DFT results

cubic La8CuMn7O24 [Pm-3m] | r2SCAN+U | bulk modulus B_0 189 GPa
orthorhombic C4H8Br4O2Sn [Pbcn] | r2SCAN+rVV10 | bulk modulus B_0 16 GPa